TaV2 (space group P-3m1), keeping the V2W lattice by PBEsol → electronic DOS in a window of about ±0.2 eV centered on the Fermi energy 1.473 states/eV per atom, average Fermi velocity 3.121 10⁵ m/s, ħω_p (directional average) 6.889 eV, basal-plane Drude plasma energy ħω_p 6.657 eV, intraband plasma frequency ω_p (E ∥ c) 7.330 eV, product of resistivity and electron mean free path, averaged over directions 4.549 10⁻¹⁶ Ω m²